Task: estimate the r2SCAN+rVV10 result for Si6C5Ge in Pm.
Answer: electronic density of states near the Fermi level (within about 0.4 eV) 0.074 states/eV per atom

Task: estimate the DFT-PBEsol result for Sc substituting for Ti in HfW2TiSi4 in Pm (1 in 4).
Answer: electronic density of states near the Fermi level (within about 0.4 eV) 0.488 states/eV per atom

Q: What does r2SCAN+D3(BJ) give for a neutral Fr vacancy in Fr2MoCl6 in Fm-3m (36-atom cell) (remark: doubtful: the cells may differ in a second way, such as a distortion that only some of them made, so their differences needn't come from the stated change)?
A: The electronic density of states near the Fermi level (within about 0.4 eV) is 0.357 states/eV per atom.

Q: What does DFT-HSE06 give for a neutral lanthanum vacancy (V_La) in BaLaTe2 in P4/mmm (32-atom supercell) (remark: doubtful)?
A: The electronic density of states near the Fermi level (within about 0.4 eV) is 0.269 states/eV per atom.